Computed values

crystal; symmetry; functional; remark; result
Ge3Te; P4/mmm; PBEsol; -; formation enthalpy 0.15 eV atom⁻¹
KLiS; P-6m2; BLYP; doubtful; hole eff. mass (directional harmonic avg.) 1.239 m_0